{"formula": "gaseous GeCl3(acac)", "case": "name: (acetylacetonato)trichlorogermane", "xc": "G0W0@ωB97X-D3(BJ)//ωB97X-D3(BJ)", "remark": "not checked against measurements", "binding energy of occupied level 26 (counted from the highest, with levels of like energy grouped) [eV]": 25.5, "binding energy of occupied level 27 (counted from the highest, with levels of like energy grouped) [eV]": 26.0, "binding energy of occupied level 28 (counted from the highest, with levels of like energy grouped) [eV]": 32.5, "binding energy of occupied level 29 (counted from the highest, with levels of like energy grouped) [eV]": 33.2}